First-principles data

fluorinated bixbyite In2O3(111) at a bridging F coverage of 3.4 nm⁻², F atom (in F5Mo; bonded to Mo, and to In of the surface; F-Mo 1.95 Å, F-surface In 2.23 Å) of reacted MoF6 (split into F5MoO (with O from the slab, on In) and F (on In)), θ = 0.56 nm⁻²; r2SCAN ΔSCF on r2SCAN+rVV10 geometries (remark: its lab check passed, but had no case like this; other products may be lower); core-level F 1s binding energy (from the vacuum level of the adsorbate-free surface, calibrated to one measured line): 691.30 eV
hydroxylated (001) face of anatase-phase TiO2 bearing 4.7 terminal OH groups per square nanometer, F atom (bonded to Mo, and to Ti of the surface; F-Mo 2.06 Å, F-surface Ti 2.07 Å) of intact adsorbed MoF6, θ = 0.78 nm⁻²; PBEsol ΔSCF on r2SCAN+rVV10 geometries (remark: its lab check passed, but had no case like this; the real surface's full reconstruction is left out; at best metastable, as a reacted form is lower); core-level F 1s binding energy (from the vacuum level of the adsorbate-free surface, calibrated to one measured line): 690.50 eV
clean TiN(100) surface, F atom (bonded to Ti of the surface) of reacted CF (split into C (on N and Ti) and F (on Ti)), θ = 0.86 nm⁻²; r2SCAN ΔSCF on r2SCAN+rVV10 geometries (remark: its lab check passed, but had no case like this; other products may be lower); core-level F 1s binding energy (from the Fermi level, calibrated to one measured line): 683.98 eV
adsorbate-free Pt (111) facet, F atom (bonded to Pt of the surface) of the adsorbed product of the step MoF6 → MoF5* + F*, θ = 0.94 nm⁻²; RPBE ΔSCF on r2SCAN+rVV10 geometries (remark: its lab check passed, but had no case like this; the program warned about the relaxation's electronic state; the product may have lower forms); core-level F 1s binding energy (from the Fermi level, calibrated to one measured line): 681.39 eV
Ge(001)–Al2O3 interface, added F atom (bonded to 1 Al at 1.92 Å and 1 Ge at 2.02 Å with an angle of 126°; 0.4 Å into the amorphous Al2O3 from the interface) at a Ge dangling bond (backed by three Ge) with added F (charge 0; 0.1 Å into the amorphous Al2O3 from the interface) in a stack; r2SCAN ΔSCF on HSE06 geometries (remark: atoms' shifts narrowly missed their lab check; one small model of the interface; includes a wider rearrangement of the stack); core-level F 1s binding energy (from the valence band maximum of Ge, calibrated to one measured line): 684.30 eV
clean GaN(10-10) surface, F atom (bonded to W, and to Ga of the surface; F-W 2.17 Å, F-surface Ga 1.92 Å) of intact adsorbed WF6, θ = 1.01 nm⁻²; PBEsol ΔSCF on r2SCAN+rVV10 geometries (remark: its lab check passed, but had no case like this; partly dissociated, with a bond stretched by over 18%); core-level F 1s binding energy (from the vacuum level of the adsorbate-free surface, calibrated to one measured line): 690.01 eV
hydroxylated monoclinic HfO2(001) surface (7.6 bridging OH/nm²), F atom (bonded to Hf of the surface; accepting an H bond from O) of reacted F2 (split into 2 × F (on Hf)), θ = 0.95 nm⁻²; r2SCAN ΔSCF on r2SCAN+rVV10 geometries (remark: its lab check passed, but had no case like this; other products may be lower); core-level F 1s binding energy (from the vacuum level of the adsorbate-free surface, calibrated to one measured line): 689.31 eV
fluorinated bixbyite Y2O3(111) at a bridging F coverage of 3.1 nm⁻², F atom (in C5HF6O2; bonded to C, and to Y of the surface) of reacted hexafluoroacetylacetone (enol) (split into C5HF6O2 (on Y) and H (on O)), θ = 0.52 nm⁻²; HSE06 ΔSCF on r2SCAN+rVV10 geometries (remark: its lab check passed, but had no case like this; other products may be lower); core-level F 1s binding energy (from the vacuum level of the adsorbate-free surface, calibrated to one measured line): 693.34 eV
clean InAs(110) surface, F atom (in F5W; bonded to W; F-W 1.89 Å) of the adsorbed product of the step WF6 → WF5* + F*, θ = 0.64 nm⁻²; PBEsol ΔSCF on r2SCAN+rVV10 geometries (remark: its lab check passed, but had no case like this; the product may have lower forms; less sure, as electrons probably drifted into a level that the hole pulls down); core-level F 1s binding energy (from the vacuum level of the adsorbate-free surface, calibrated to one measured line): 689.06 eV
AlN(0001) surface with three F atoms per four surface Al atoms, surface F atom (bonded to Al; 0.1 Å below the adsorbate-free surface's top heavy atom; F-Al 1.66 Å; one of 3 alike) beside intact adsorbed SiH4, θ = 1.00 nm⁻²; HSE06 ΔSCF on r2SCAN+rVV10 geometries (remark: its lab check passed, but had no case like this; the slab has an unscreened polarization field; the slab's own field lowers the top's lines by roughly 0.55 eV against the substrate's; a bond of the surface opens); core-level F 1s binding energy (from the vacuum level of the adsorbate-free surface, calibrated to one measured line): 690.24 eV
pristine (0001) facet of β-phase Si3N4, F atom (bonded to Si of the surface; F-surface Si 1.61 Å) of reacted MoF6 (split into F3Mo (on N) and 3 × F (on Si)), θ = 0.67 nm⁻²; PBEsol ΔSCF on r2SCAN+rVV10 geometries (remark: its lab check passed, but had no case like this; the surface is metastable, as it has a lower form; other products may be lower); core-level F 1s binding energy (from the vacuum level of the adsorbate-free surface, calibrated to one measured line): 691.96 eV
Ge(100)-(2×1):H,OH with one of each on every dimer and all OH along the same edge of the row, F atom (bonded to Ge of the surface) of reacted NF3 (split into F2N (on Ge) and F (on Ge)), θ = 0.78 nm⁻²; r2SCAN ΔSCF on r2SCAN+rVV10 geometries (remark: other products may be lower); core-level F 1s binding energy (from the vacuum level of the adsorbate-free surface, calibrated to one measured line): 689.04 eV